Simulation summary

GaN(0001), with NH2 on three in four of the top Ga atoms and NH3 on the rest, after replacing 8.6 NH2 per nm² by Br, 1.05 nm² cell by r2SCAN+rVV10 (remark: a rebuilt layer, which a real surface needn't reach; the polar slab has an unscreened field) -> valence-band maximum (VBM) of the upper half-slab on the absolute vacuum scale -6.78 eV, LUMO energy of the top half of the slab with respect to the vacuum level -4.43 eV
Ge(111)-H surface (one H on each top Ge atom) at an adsorbed HCl coverage of 1.6 per nm², 1.25 nm² cell by HSE06//r2SCAN+rVV10 (remark: a rebuilt layer, which a real surface needn't reach; r2SCAN+rVV10 missed its lab check on level shifts) -> valence-band maximum (VBM) of the upper half-slab on the absolute vacuum scale -5.47 eV, LUMO energy of the top half of the slab with respect to the vacuum level -4.26 eV